First-principles data

When tetragonal RuCo₂PdSi₈ (P4/mmm, No. 123) is calculated with LDA, the calculated band gap is 0.00 eV.
When monoclinic ordered Si₀.₅Sn₀.₅ (Cm, No. 8) (uniaxial strain ∥ [010]: -2%) is calculated with PBEsol, the lattice constant a is 14.02 Å, the lattice constant b is 4.111 Å, the lattice constant c is 6.051 Å, the density is 4.631 g/cm³, the mean distance to the nearest neighbour is 2.477 Å and the shortest distance from Si to its first shell of neighbours is 2.346 Å.